Ba2ZnUO6 in Fm-3m was studied in r²SCAN, for its lowest face, where its E_surf equals 0.83 J/m2 and its ionisation potential (IP) of the facet equals 4.65 eV.